At the r²SCAN+rVV10 level, HfZr3Zn2In2 (I4mm) shows a formation energy of -0.3 eV/atom.
According to mBEEF, TiTaNb2C2 (P3m1) (remark: doubtful: it includes the strain energy of another functional's geometry) has a formation energy of -0.6 eV/atom.
According to vdW-DF3-opt2, Zr2Ti4CuAgN2 (I4/mmm) has a formation energy of -0.9 eV/atom.
According to SevenNet-0 (machine-learned potential), La2In2O2Se3S (Pmc2_1) has a formation energy of -1.7 eV/atom.
At the HSE level, MgHg3S2Te2 (Amm2) shows a formation energy of -0.5 eV/atom.
At the WC level, Al2S2Te (I4_1md) shows a formation energy of -0.9 eV/atom.
At the r²SCAN level, LuScSi2O7 (C2) shows a formation energy of -3.5 eV/atom.
At the BEEF-vdW level, ordered ZnS0.6Te0.4 (Imm2) shows a formation energy of -0.7 eV/atom.